First-principles data

(010)-oriented CV2 surface in No. 60, thickness t = 11.5 Å by PET-OMAD-S (machine-learned potential) => γ_surf 3.5 J/m2
(110)-oriented Si4TiV surface in No. 22, thickness t = 8.1 Å by LDA (remark: doubtful: it includes the strain energy of another functional's geometry) => γ_surf 2.7 J/m2
(110)-oriented tetragonal moly disilicide surface, thickness t = 6.8 Å by PBE (remark: doubtful: it includes the strain energy of another functional's geometry) => γ_surf 2.1 J/m2
(100)-oriented Al5As6Ga surface in No. 12, thickness t = 6.7 Å by PBE => γ_surf 0.5 J/m2
(100)-oriented InNi2Zr2 surface in No. 127, thickness t = 3.6 Å by SevenNet-l3i5 (machine-learned potential) => γ_surf 1.5 J/m2
NiCu2 in I4/mmm, (001) surface, 21.1 Å film by PBEsol => γ_surf 1.8 J/m2
Au3Cu in Pm-3m, (111) surface, 9.2 Å film by PBE+D3 (remark: doubtful: it includes the strain energy of another functional's geometry) => γ_surf 1.6 J/m2
(010)-oriented SSeTe2Zn4 surface in No. 8, thickness t = 10.4 Å by r2SCAN (remark: doubtful: it includes the strain energy of another functional's geometry) => γ_surf 0.3 J/m2
(100)-oriented ordered Ga0.5Al0.5As surface in No. 31, thickness t = 6.1 Å by PBE => γ_surf 0.6 J/m2
rock-salt AlAs in Fm-3m, (001) surface, 13.1 Å film by rSCAN (remark: doubtful: it includes the strain energy of another functional's geometry) => γ_surf 0.5 J/m2
β-Sn3N4 in P63/m, (0001) surface, 8.7 Å film by PBEsol+D3 (remark: doubtful: it includes the strain energy of another functional's geometry) => γ_surf 1.7 J/m2
(010)-oriented Pb4S5Sn surface in No. 71, thickness t = 11.6 Å by r2SCAN => γ_surf 0.1 J/m2
(11-20)-oriented 2H-CuO2Sc surface in No. 194, thickness t = 6.5 Å by rigid-ion Morse (force field) => γ_surf 1.1 J/m2
(0001)-oriented eta-Ni3Ti surface in No. 194, thickness t = 18.7 Å by PBEsol (remark: doubtful: it includes the strain energy of another functional's geometry) => γ_surf 2.7 J/m2
(010)-oriented Al2GaSb3 surface in No. 44, thickness t = 19.8 Å by TPSS (remark: doubtful: it includes the strain energy of another functional's geometry) => γ_surf 0.6 J/m2
(10-10)-oriented ordered PbS0.5Se0.5 surface in No. 166, thickness t = 3.7 Å by PBE (remark: doubtful: it includes the strain energy of another functional's geometry) => γ_surf 0.4 J/m2
(001)-oriented C49 zirconium disilicide surface, thickness t = 3.7 Å by LDA (remark: doubtful: it includes the strain energy of another functional's geometry) => γ_surf 1.8 J/m2
(100)-oriented C3Si2Sn surface in No. 44, thickness t = 9.7 Å by PET-MAD-S 1.6 (machine-learned potential) => γ_surf 2.4 J/m2
Zn5S2Se2Te in I-4m2, (100) surface, 4.0 Å film by SevenNet-l3i5+D3(BJ) (machine-learned potential) => γ_surf 0.5 J/m2
karrooite (magnesium dititanate) in No. 63, (001) surface plane, thickness t = 15.2 Å by PET-OMAD-S (machine-learned potential) => γ_surf 1.3 J/m2
Ag (metallic silver) in No. 166, (10-11) surface plane, thickness t = 12.3 Å by SCC-DFTB (tight binding) => γ_surf 1.1 J/m2 [experimental value: Ag (Fm-3m): mean surface energy = 1.14 J/m² (crystal-vapour)]
(010)-oriented Pb3S5Sn2 surface in No. 12, thickness t = 6.3 Å by PET-OMat-S (machine-learned potential) => γ_surf 0.5 J/m2
NaReO4 in I41/a, (001) surface, 11.5 Å film by PBEsol => γ_surf 0.2 J/m2
SnPb2SeTe2 in P-3m1, (11-20) surface, 6.6 Å film by PBEsol => γ_surf 0.5 J/m2
TiRuTe in F-43m, (110) surface, 6.4 Å film by r2SCAN => γ_surf 1.4 J/m2
GeTiO4 in P-421m, (100) surface, 4.6 Å film by r2SCAN => γ_surf 1.0 J/m2
(001)-oriented AlBMo MAB phase surface, thickness t = 6.2 Å by r2SCAN => γ_surf 2.9 J/m2
(010)-oriented CoFe5 surface in No. 65, thickness t = 6.0 Å by MEAM (force field) => γ_surf 2.4 J/m2
(001)-oriented NiPdSi2 surface in No. 11, thickness t = 5.9 Å by PBE => γ_surf 1.6 J/m2
(0001)-oriented α-quartz germanium oxide surface in No. 154, thickness t = 5.6 Å by LDA => γ_surf 2.0 J/m2
(110)-oriented Ge2N2O surface in No. 36, thickness t = 19.7 Å by LDA (remark: doubtful: it includes the strain energy of another functional's geometry) => γ_surf 1.5 J/m2
(110)-oriented chalcopyrite CGSe surface in No. 122, thickness t = 5.9 Å by PW91 (remark: doubtful: it includes the strain energy of another functional's geometry) => γ_surf 0.4 J/m2